| Crystal | Case | Theory | Remark | Al 2p XPS chemical shift relative to the defect-free host [eV] | Initial-state contribution to the Al 2p core-level shift relative to the perfect crystal [eV] | Core-hole screening component of the aluminum 2p XPS chemical shift vs. the defect-free crystal [eV] |
|---|---|---|---|---|---|---|
| sapphire (alumina) | O-site N (N_O), charge -1, atom: Al with 1 N at 1.82 Å and 5 O at 1.88 to 2.03 Å, 1.8 Å from the defect | r2SCAN ΔSCF | such values missed their lab check, which had only other elements | -1.18 | -1.08 | -0.10 |
| 2H-aluminum nitride | interstitial O (O_i), charge -2, atom: Al with 1 O at 1.79 Å and 4 N at 1.96 to 2.01 Å, 1.8 Å from the defect | r2SCAN ΔSCF | such values missed their lab check, which had only other elements | -1.25 | -1.20 | -0.05 |